Computed values

Calculations on Bi4Te3Se3 (space group R3m) (temperature: 600, bands: hse06, doping: 20) with Boltzmann transport at a constant relaxation time (r2SCAN's bands fitted to HSE06's, with spin-orbit coupling) yield a Seebeck coefficient with 10²⁰ holes per cm³ at 600 K from the bands alone of 178 μV/K, a conductivity mass with 10²⁰ holes per cm³ at 600 K of 0.82 mₑ, a complexity factor with 10²⁰ holes per cm³ at 600 K of 1.2, a peak power factor with holes at 600 K for 10 fs of 12.3 μW/(cm K²), a peak power factor with holes at 600 K for 10 fs along the best axis of 15.3 μW/(cm K²) and a ratio of the best axis's peak power factor with holes at 600 K to the worst axis's at that doping of 2.4.